Computed values

Calculations on a neutral Pb-on-Te antisite (site 1 of 2) in Pb3CdSeTe3 (space group Pmmm) (32-atom cell, from the pure elements) with r²SCAN (remark: doubtful) yield an E$_{form}$ of 2.0 eV.